Q: What does r2SCAN give for MoV in P4/nmm?
A: The E_form is -0.11 eV/atom.

Q: What does HSE12s give for a neutral Se vacancy (site 3 of 3) in La6PtSe5 in C2/m (36-atom cell)?
A: The density of states N(E) averaged over approximately EF ± 0.4 eV is 0.545 states/eV per atom.

Task: estimate the PBEsol result for Fe incorporated on the vanadium sublattice in VCs2F6 in Fm-3m (1 in 4).
Answer: total magnetization of the cell 7 μB and maximum spin magnetic moment on a single atom 4.016 μB

Task: estimate the r2SCAN result for Bi2Sr4O in I4mm.
Answer: calculated bandgap 1.28 eV

Q: What does TM give for a (100)-oriented film of AlPt8 (about 8 Å thick ({110} on the underlying cubic axes))?
A: The work function is 5.19 eV.

Task: estimate the HSE06 result for ZnLiNaTe2 in P3m1.
Answer: a 7.742 angstrom, unit cell dimension b 4.470 angstrom, c 7.646 angstrom, mass density 4.399 g/cm³, ⟨dNN⟩ 2.772 angstrom and avg. distance from Zn to its 4 NNs 2.732 angstrom

Task: estimate the PBEsol result for Zr incorporated on the La sublattice in HfLa2O5 in Cmcm (1 in 8).
Answer: total magnetization of the cell 0.946 μB and maximum spin magnetic moment on a single atom 0.036 μB

Q: What does HSE06 give for neutral antisite Ir on the Cu sublattice in Al4Cu2NiIr in Cmm2 (32-atom cell, from the pure elements) (remark: doubtful: it includes the strain energy of another functional's geometry)?
A: The ΔEf is -1.88 eV.

Task: estimate the PBEsol result for Gd substituting for U in Cs2UBr6 in Fm-3m (1 in 4).
Answer: a 11.00 angstrom, average of the 6 shortest interatomic distances from the doping site 2.792 angstrom and relative change in mean atomic volume 0.051 %

Q: What does r2SCAN-L give for a (101)-oriented Ga4Ta2Sc surface in I4/mmm (4.2 Å film)?
A: The work function is 4.55 eV.

Q: What does PBEsol+SOC give for Co in Fm-3m?
A: The total magnetic moment per atom is 1.62 μB/atom.
Measurements on it find a saturation moment per atom of 1.74 μB (fcc, saturation magnetization).

Task: estimate the PBEsol result for a (110)-oriented film of LaSb (about 15 Å thick) (remark: doubtful).
Answer: work function 3.55 eV

Q: What does HSE06 give for Zr incorporated on the Ca sublattice in BiPd6Ca in P4/mmm (1 in 4)?
A: The substitution energy E_sub is -1.53 eV.

Q: What does PET-OMat-S (machine-learned potential) give for Ga5Mg6N in R-3c?
A: The elastic stiffness coefficient c44 is 25.14 GPa and the isotropic Poisson ratio (VRH) is 0.351.

Q: What does PBEsol give for a (10-11)-oriented GaAg2Ca4 surface in R-3m (13.1 Å film)?
A: The surface energy γ is 0.72 J m-2.

Q: What does PET-MAD-S 1.6 (machine-learned potential) give for a (100)-oriented GaFrP surface in Immm (5.8 Å film)?
A: The surface energy γ is 0.64 J m-2.

Task: estimate the LDA result for Bi incorporated on the Po sublattice in Cs2PoBr6 in Fm-3m (1 in 4).
Answer: calculated largest gap near EF 1.619 eV and calculated energy gap between occupied and unoccupied states 0.000 eV

Task: estimate the r2SCAN+D3(BJ)-ATM+SOC result for Bi incorporated on the Sb sublattice in CuHf5Sb3 in P63/mcm (1 in 12).
Answer: density of states N(E) averaged over approximately EF ± 0.4 eV 0.501 states/eV per atom

Task: estimate the r2SCAN result for Sn3Sb4 in P-43m.
Answer: calculated energy gap between occupied and unoccupied states 0.000 eV

Q: What does HISS give for Zn2Au3Cu3Y8 in I4/mmm?
A: The calculated bandgap is 0.00 eV.

Q: What does MACE-MPA-0 (machine-learned potential) give for Re incorporated on the Pt sublattice in L12 Cu3Pt (1 in 8)?
A: The substitution energy E_sub is 2.56 eV.

Task: estimate the r2SCAN+rVV10 result for W incorporated on the Cr sublattice in NiPt2Cr in P4/mmm (25% W).
Answer: density of states N(E) averaged over approximately EF ± 0.4 eV 0.830 states/eV per atom, spin polarisation in the vicinity of the Fermi level 27.77 %, total magnetization of the cell 11.7 μB and maximum spin magnetic moment on a single atom 3.244 μB

Task: estimate the r2SCAN+SOC result for Mg incorporated on the Sn sublattice in Sn2In3CoCa3 in P-62m (1 in 6).
Answer: density of states N(E) averaged over approximately EF ± 0.4 eV 0.544 states/eV per atom

Q: What does PBEsol give for a (100)-oriented film of RhRu5Ta6 (about 12 Å thick ({110} on the underlying tetragonal axes), with Fe for the outermost Ru)?
A: The work function is 4.38 eV.